First-principles data

GGA-PBE gives the (110) AgPS3 surface (space group C2/m, monoclinic) (5.7 Å thick film) an electron affinity of 4.14 eV.
PBE+D3(BJ) gives a (010) slab of NaBiS2 (sodium bismuth sulfide) (space group Fdd2, orthorhombic) (8.8 Å thick film) an electron affinity of 3.78 eV.
PBE0@PBE predicts that a (010) slab of YF3 (yttrium trifluoride) (space group Pnma, orthorhombic) (3.5 Å thick film) has an electron affinity of 1.53 eV.
HSE gives the (0001) hexagonal gadolinium(III) chloride surface (8.1 Å thick film) an electron affinity of 2.72 eV.
GGA-PBE gives the (100) surface of Na2BiSbO4 (space group C2) (14.7 Å film) an electron affinity of 4.02 eV.
Experiment gives MgO (rocksalt, Fm-3m) an electron affinity of 0.85 eV (300 K). GGA-PBEsol gives a (001) slab of MgO (magnesia) (space group Fm-3m, cubic) (6.3 Å thick film) an electron affinity of 1.74 eV.
DFT-LDA predicts that a 2D form of W3S4Se2 (space group Cm, monoclinic) (number of layers: 2) (remark: doubtful) has an electron affinity of 3.72 eV.
HSE gives the (11-20) Li2RbH3 surface (space group P-3m1, trigonal) (6.7 Å thick film) (remark: doubtful: the cells may differ in a second way, such as a distortion that only some of them made, so their differences needn't come from the stated change) an electron affinity of 0.85 eV.
DFT-LDA predicts that a sheet of WMoO4 (space group Cm) (2 layers) has an electron affinity of 5.77 eV.
PBEsol+D3(BJ) gives the (010) Ga2InP2As surface (space group Imm2, orthorhombic) (8.0 Å thick film) an electron affinity of 4.17 eV.
HSE06+D3(BJ) gives a (101) slab of Bi2O2Se (bismuth oxyselenide) (space group I4/mmm, tetragonal) (11.1 Å thick film) an electron affinity of 2.96 eV.
r²SCAN gives a 2D form of HfS3 (hafnium trisulfide) an electron affinity of 4.73 eV.
GGA-PBEsol gives the (100) AlInGaN3 surface (space group C2/m, monoclinic) (15.0 Å thick film) an electron affinity of 6.46 eV.
In experiments on the (110) surface of InSb (F-43m), the electron affinity is 4.59 eV (single crystal, (110) face, photoelectric threshold minus gap). GGA-PBE predicts that the (110) zinc-blende indium(III) antimonide surface (space group F-43m, cubic) (18.8 Å thick film) has an electron affinity of 4.25 eV.
Measurements on PbTe (cubic, Fm-3m) find an electron affinity of 4.6 eV (298 K). r²SCAN predicts that the (001) rock-salt lead(II) telluride surface (space group Fm-3m, cubic) (16.1 Å thick film) has an electron affinity of 3.55 eV.
GGA-PBE gives a 2D form of PtSnSe4 (space group P2/c, monoclinic) (1-layer slab) an electron affinity of 4.56 eV.